Calculated properties

formula, case, functional, remark, Bader charge on O in the ground state [e], atoms-in-molecules (AIM) charge on O with the core vacancy present and its charge counted [e], change in adsorbate Bader electron population from the ground state to the core-hole state (overestimates electron transfer)
clean monoclinic HfO₂(001) surface, "O atom (in C6H15O3Si; bonded to C and Si, and to Hf of the surface; O-C 1.45 Å, O-Si 1.63 Å, O-surface Hf 2.68 Å) of reacted Si(OEt)4 (split into C6H15O3Si (on Hf and O) and C2H5O (on Hf)), coverage 0.95 per nm²", r²SCAN on r²SCAN+rVV10 geometries, "the surface is metastable, as it has a lower form; other products may be lower", -1.41, -0.81, 0.14